Simulation summary

| Formula | Space group | Case | Functional | Result |
|---|---|---|---|---|
| In₃Ga₃NAs₅ | #6 | +1.6% strain along the [001] axis, no transverse cell relaxation | DFT (LDA) | energy difference ΔE with respect to the unstrained lattice 2.516 meV per atom; uniaxial stress (tension positive) 2.215 GPa |
| GeSi5N8 | Pm | -1.2% biaxial strain in the (100) plane | PET-MAD-S 1.6 (machine-learned potential) | energy difference ΔE with respect to the unstrained lattice 4.332 meV per atom; mean biaxial stress (tension positive) -5.545 GPa |
| HfTi₂NbN₄ | #99 | under biaxial strain of +1.5% in the (100) plane, other dimensions fixed | PET-MAD-S 1.6 (machine-learned potential) | energy difference ΔE with respect to the unstrained lattice 7.540 meV per atom; mean biaxial stress (tension positive) 7.434 GPa |
| WMoS₂Se₂ | #156 | +2% biaxial strain parallel to (0001) | PET-OMat-S+D3(BJ) (machine-learned potential) | energy difference ΔE with respect to the unstrained lattice 11.04 meV per atom; mean biaxial stress (tension positive) 4.642 GPa |
| Sn₃Se₅S | - | two-dimensional crystal, in-plane strain: +3%, biaxial | DFT-PBEsol | energy difference ΔE with respect to the unstrained lattice 16.26 meV per atom; average in-plane stress (tensile positive) 2.121 N/m |
| Ni6InAs | P4/mmm | -1.2% biaxial strain in the (100) plane | MACE-MPA-0 (machine-learned potential) | energy difference ΔE with respect to the unstrained lattice 2.516 meV per atom; mean biaxial stress (tension positive) -2.803 GPa |
| CdZrO3 | R3c | +1% biaxial strain in the (10-10) plane | MACE-MPA-0+D3(BJ) (machine-learned potential) | energy difference ΔE with respect to the unstrained lattice 1.807 meV per atom; mean biaxial stress (tension positive) 2.182 GPa |
| Cd2TiGeO6 | R3 | +2% biaxial strain in the (0001) plane, other dimensions held | SevenNet-0 (machine-learned potential) | energy difference ΔE with respect to the unstrained lattice 11.37 meV per atom; mean biaxial stress (tension positive) 7.236 GPa |
| Ga₃AlAs₄ | #156 | +1.5% biaxial strain parallel to (0001) | GFN1-xTB (tight binding) | energy difference ΔE with respect to the unstrained lattice 3.880 meV per atom; mean biaxial stress (tension positive) 1.661 GPa |
| BaPbZr₂O₆ | #107 | +1.6% biaxial strain parallel to (001) | DFT-PBEsol | energy difference ΔE with respect to the unstrained lattice 6.062 meV per atom; mean biaxial stress (tension positive) 4.446 GPa |
| WMoSe₂Te₂ | #156 | +1% biaxial strain parallel to (0001) | optB88-vdW | energy difference ΔE with respect to the unstrained lattice 2.577 meV per atom; mean biaxial stress (tension positive) 1.662 GPa |
| AgCu₂Al₃ | #42 | -0.8% biaxial strain parallel to (001) | PET-OMat-S (machine-learned potential) | energy difference ΔE with respect to the unstrained lattice 0.882 meV per atom; mean biaxial stress (tension positive) -1.187 GPa |
| Pt₂CuAl | #123 | under biaxial strain of +1% in the (100) plane, other dimensions fixed | PET-MAD-S 1.6 (machine-learned potential) | energy difference ΔE with respect to the unstrained lattice 3.578 meV per atom; mean biaxial stress (tension positive) 4.050 GPa |
| GaAs | - | +3% biaxial strain parallel to (001) | Tersoff (force field) | energy difference ΔE with respect to the unstrained lattice 15.79 meV per atom; mean biaxial stress (tension positive) 3.569 GPa |
| InGaAlAs3 | Cm | +0.5% uniaxial strain along [001] | GFN1-xTB (tight binding) | energy difference ΔE with respect to the unstrained lattice 0.076 meV per atom; uniaxial stress (tension positive) 0.204 GPa |
| Al₂TaNbO₈ | #8 | +1.2% biaxial strain parallel to (001) | PET-MAD-S 1.6 (machine-learned potential) | energy difference ΔE with respect to the unstrained lattice 3.963 meV per atom; mean biaxial stress (tension positive) 4.454 GPa |